DFT results

Q: What does vdW-DF-C09 give for a Mn dopant on an Al site (site 2 of 3) in GaAlN2 [P3m1] (site fraction 1/12) (remark: doubtful: it includes the strain energy of another functional's geometry)?
A: The ΔE_sub is 3.70 eV.

Task: estimate the DFT-PBE result for the (010) surface of Nb2AsP [Imm2] (3.4 Å film).
Answer: ionization potential (IP) 4.86 eV

Task: estimate the DFT-PBE result for HfTiN2O [Cc].
Answer: volume per atom 11.7 Å^3/atom

Task: estimate the PBE+D3 result for a sheet of 4H-SnS2 [P63mc] (2 layers).
Answer: CBM depth below vacuum 5.45 eV
In experiments on SnS2 (P-3m1), the electron affinity is 4.2 eV.

Task: estimate the DFT-PBEsol result for Mg3CdZn2O6 [Cm].
Answer: CBM effective mass 0.24 m_e

Q: What does DFT (LDA) give for a neutral Ga-on-P antisite in gallium phosphide (GaP) [R-3m] (28-site supercell, μ_Ga at the Ga-rich limit) (remark: doubtful: it includes the strain energy of another functional's geometry)?
A: The formation energy E_f is 1.08 eV.

Q: What does DFT-PBE give for N substituting for O (next to 1 Hf and 1 Zr) in HfZr3O8 [I-42m] (1 in 16) (remark: doubtful)?
A: The total spin magnetic moment of the cell is 1 μ_B and the highest spin moment of any atom is 0.438 μ_B.

Q: What does HSE06@PBE give for a (10-10) slab of wurtzite aluminum antimonide (7.5 Å thick film)?
A: The CBM depth below vacuum is 3.57 eV.
Experimentally, AlSb (F-43m) has an electron affinity of 3.64 eV.